First-principles data

| Formula | Space group | Functional | Density ρ [g/cm^3] | avg. NN distance rNN [Å] | a-axis length [Å] | b-axis lattice constant [Å] | c-axis length [Å] | Average of the 4 shortest interatomic distances from the Mg site [Å] |
|---|---|---|---|---|---|---|---|---|
| MgSn3O4 | #38 | r²SCAN+rVV10 | 5.401 | 2.090 | 3.832 | 7.484 | 9.530 | 1.998 |